Computed values

Sb6O13 in P21/m / r2SCAN shifted to the HSE06 gap / onset of direct absorption at 1 per μm 3.80 eV / computed onset above band gap 0.94 eV / onset of direct absorption at 10 per μm 4.17 eV / direct absorption at 589 nm 0.00 per μm / efficiency of an ideal solar cell 0.5 μm thick by direct absorption 0.5 %
GeTa(PO4)3 in R3c / r2SCAN shifted to the HSE06 gap / onset of direct absorption at 1 per μm 5.74 eV / computed onset above band gap 0.14 eV / onset of direct absorption at 10 per μm 6.02 eV / direct absorption at 589 nm 0.00 per μm / efficiency of an ideal solar cell 0.5 μm thick by direct absorption 0.0 %
scheelite-type lanthanum arsenate / r2SCAN shifted to the HSE06 gap / onset of direct absorption at 1 per μm 6.32 eV / computed onset above band gap 0.04 eV / onset of direct absorption at 10 per μm 6.87 eV / direct absorption at 589 nm 0.00 per μm / efficiency of an ideal solar cell 0.5 μm thick by direct absorption 0.0 %
Li4ZnSeO6 in C2 / r2SCAN shifted to the HSE06 gap / onset of direct absorption at 1 per μm 5.03 eV / computed onset above band gap 0.83 eV / onset of direct absorption at 10 per μm 5.45 eV / direct absorption at 589 nm 0.00 per μm / efficiency of an ideal solar cell 0.5 μm thick by direct absorption 0.0 %
strontium tetrafluoroborate in C2/m / r2SCAN shifted to the HSE06 gap / onset of direct absorption at 1 per μm 11.25 eV / computed onset above band gap 0.43 eV / onset of direct absorption at 10 per μm 11.70 eV / direct absorption at 589 nm 0.00 per μm / efficiency of an ideal solar cell 0.5 μm thick by direct absorption 0.0 %
C8H12N6NiO2S2 in P2_1/c / r2SCAN+rVV10 shifted to the HSE06 gap / onset of direct absorption at 1 per μm 5.52 eV / computed onset above band gap 0.24 eV / onset of direct absorption at 10 per μm 6.22 eV / direct absorption at 589 nm 0.00 per μm / efficiency of an ideal solar cell 0.5 μm thick by direct absorption 0.0 %
LiAlI4 in I-4 / r2SCAN+rVV10 shifted to the HSE06 gap / onset of direct absorption at 1 per μm 4.75 eV / computed onset above band gap 0.19 eV / onset of direct absorption at 10 per μm 4.93 eV / direct absorption at 589 nm 0.00 per μm / efficiency of an ideal solar cell 0.5 μm thick by direct absorption 0.0 %
Li4CrW2SbO12 in P1 / r2SCAN+U shifted to the HSE06 gap / onset of direct absorption at 1 per μm 3.45 eV / computed onset above band gap 0.68 eV / onset of direct absorption at 10 per μm 4.08 eV / direct absorption at 589 nm 0.00 per μm / efficiency of an ideal solar cell 0.5 μm thick by direct absorption 1.7 %
NaGaS3 in P2_1 / r2SCAN shifted to the HSE06 gap / onset of direct absorption at 1 per μm 3.29 eV / computed onset above band gap 0.34 eV / onset of direct absorption at 10 per μm 3.53 eV / direct absorption at 589 nm 0.00 per μm / efficiency of an ideal solar cell 0.5 μm thick by direct absorption 2.0 %
Ba3Er4O9 in R32 / r2SCAN shifted to the HSE06 gap (remark: 4f levels left out) / onset of direct absorption at 1 per μm 4.91 eV / computed onset above band gap 0.15 eV / onset of direct absorption at 10 per μm 5.14 eV / direct absorption at 589 nm 0.00 per μm / efficiency of an ideal solar cell 0.5 μm thick by direct absorption 0.0 %
Rb3Na3MgBr8 in R-3m / r2SCAN+rVV10 shifted to the HSE06 gap / onset of direct absorption at 1 per μm 5.29 eV / computed onset above band gap 0.03 eV / onset of direct absorption at 10 per μm 6.26 eV / direct absorption at 589 nm 0.00 per μm / efficiency of an ideal solar cell 0.5 μm thick by direct absorption 0.0 %
C8H16N6NiO4 in P2_1/c / r2SCAN+rVV10 shifted to the HSE06 gap / onset of direct absorption at 1 per μm 5.14 eV / computed onset above band gap 0.56 eV / onset of direct absorption at 10 per μm 6.05 eV / direct absorption at 589 nm 0.00 per μm / efficiency of an ideal solar cell 0.5 μm thick by direct absorption 0.0 %